Computed values

C9H10N4O2 in P-1 | r²SCAN+rVV10 shifted to the HSE06 gap | refractive index at long wavelengths: 1.85 | electronic permittivity: 3.44 | refractive index at 589 nm: 1.97 | birefringence at long wavelengths: 0.622 | birefringence at 589 nm: 0.830 | onset of direct absorption at 1 per μm: 3.08 eV
Br4MnRb2 in I4/mmm | r²SCAN+U+rVV10 shifted to the HSE06 gap | refractive index at long wavelengths: 1.75 | electronic permittivity: 3.05 | refractive index at 589 nm: 1.78 | birefringence at long wavelengths: 0.008 | birefringence at 589 nm: 0.010 | Abbe number: 31
Cl3H2IK6 in C2/m | r²SCAN+rVV10 shifted to the HSE06 gap | refractive index at long wavelengths: 1.59 | electronic permittivity: 2.54 | refractive index at 589 nm: 1.62 | birefringence at long wavelengths: 0.006 | birefringence at 589 nm: 0.008 | Abbe number: 28
Se2Te in C2/m | r²SCAN+rVV10 shifted to the HSE06 gap | refractive index at long wavelengths: 3.53 | electronic permittivity: 12.4 | refractive index at 589 nm: 4.63 | birefringence at long wavelengths: 1.373 | birefringence at 589 nm: 2.358 | onset of direct absorption at 1 per μm: 1.59 eV
HfO2 in Pbcn | r²SCAN shifted to the HSE06 gap | refractive index at long wavelengths: 2.02 | electronic permittivity: 4.09 | refractive index at 589 nm: 2.05 | birefringence at long wavelengths: 0.060 | birefringence at 589 nm: 0.063 | Abbe number: 48; vs observed: HfO2 (phase not stated): refractive index = 1.95 (infrared), electronic permittivity = 4 (refractive index squared)
Ba2S4Ti in P21/c | r²SCAN+rVV10 shifted to the HSE06 gap | refractive index at long wavelengths: 2.31 | electronic permittivity: 5.32 | refractive index at 589 nm: 2.45 | birefringence at long wavelengths: 0.031 | birefringence at 589 nm: 0.033 | Abbe number: 11
BiCs2Na in P63/mmc | r²SCAN+rVV10 shifted to the HSE06 gap | refractive index at long wavelengths: 2.79 | electronic permittivity: 7.78 | refractive index at 589 nm: 2.94 | birefringence at long wavelengths: 0.162 | birefringence at 589 nm: 0.651 | onset of direct absorption at 1 per μm: 0.91 eV
BrF2IPb2 in P4mm | r²SCAN+rVV10 shifted to the HSE06 gap | refractive index at long wavelengths: 2.29 | electronic permittivity: 5.24 | refractive index at 589 nm: 2.40 | birefringence at long wavelengths: 0.194 | birefringence at 589 nm: 0.230 | Abbe number: 16
B3CsEuH12 in P21212 | r²SCAN shifted to the HSE06 gap | refractive index at long wavelengths: 1.63 | electronic permittivity: 2.67 | refractive index at 589 nm: 1.66 | birefringence at long wavelengths: 0.008 | birefringence at 589 nm: 0.009 | Abbe number: 27
Rb4CuSi2O7 in P-1 | r²SCAN shifted to the HSE06 gap | refractive index at long wavelengths: 1.57 | electronic permittivity: 2.47 | refractive index at 589 nm: 1.59 | birefringence at long wavelengths: 0.081 | birefringence at 589 nm: 0.094 | Abbe number: 47
K2NaPaTe4 in P2/m | r²SCAN+rVV10 shifted to the HSE06 gap | refractive index at long wavelengths: 2.48 | electronic permittivity: 6.17 | refractive index at 589 nm: 2.96 | birefringence at long wavelengths: 0.296 | birefringence at 589 nm: 0.732 | onset of direct absorption at 1 per μm: 1.89 eV
CsLaO8S2 in P21/c | r²SCAN shifted to the HSE06 gap | refractive index at long wavelengths: 1.61 | electronic permittivity: 2.58 | refractive index at 589 nm: 1.62 | birefringence at long wavelengths: 0.023 | birefringence at 589 nm: 0.025 | Abbe number: 85
Cs2Np2S6U in C2/m | r²SCAN+rVV10 shifted to the HSE06 gap | refractive index at long wavelengths: 2.41 | electronic permittivity: 5.78 | refractive index at 589 nm: 2.36 | birefringence at long wavelengths: 0.575 | birefringence at 589 nm: 0.744 | onset of direct absorption at 1 per μm: 1.78 eV
K2PO4 in P21/c | r²SCAN shifted to the HSE06 gap | refractive index at long wavelengths: 1.55 | electronic permittivity: 2.40 | refractive index at 589 nm: 1.56 | birefringence at long wavelengths: 0.066 | birefringence at 589 nm: 0.072 | Abbe number: 68
Cl6GdRh in C2 | r²SCAN+rVV10 shifted to the HSE06 gap | refractive index at long wavelengths: 1.97 | electronic permittivity: 3.88 | refractive index at 589 nm: 2.03 | birefringence at long wavelengths: 0.041 | birefringence at 589 nm: 0.048 | Abbe number: 20
FO5PbSeV in Pbca | r²SCAN shifted to the HSE06 gap | refractive index at long wavelengths: 2.07 | electronic permittivity: 4.29 | refractive index at 589 nm: 2.14 | birefringence at long wavelengths: 0.155 | birefringence at 589 nm: 0.181 | Abbe number: 21